Simulation summary

C at the Σ17 (530)[001] symmetric tilt grain boundary in bcc W, interstitial, 1.14 solute atoms per nm² by PBEsol + Landauer transport (remark: the same calculation in r2SCAN missed its lab check on pure metals' clean boundaries; may not be converged) → excess specific resistance relative to the clean boundary -0.18 fΩ m², Sharvin-corrected specific resistance 1.22 fΩ m², mean electron reflectivity 52.9 %, Landauer conductance per unit cross-sectional area 0.4349 ×10¹⁵ S/m²